Simulation summary

compound; system; theory; remark; energy of the crystal that it was cut from relative to the bulk monoclinic (P21/c) phase [meV per cation]
free-standing (010) slab of nonpolar orthorhombic (Pbcn) HfO2 with 6 cation layers; orientation given for a 4.9 × 5.7 × 5.2 Å bulk cell, each surface carrying 1 adsorbed H2O per 25 Å²; PBEsol on r2SCAN+rVV10 geometries; not checked against measurements; 133.1
free-standing (111) slab of nonpolar orthorhombic (Pbcn) Hf0.5Zr0.5O2 with 5 cation layers; indexed on a 4.9 × 5.7 × 5.2 Å cell, Hf and Zr in alternate planes, in-plane lattice relaxed, with areas as cut, bare; r2SCAN on r2SCAN+rVV10 geometries; not checked against measurements; 107.4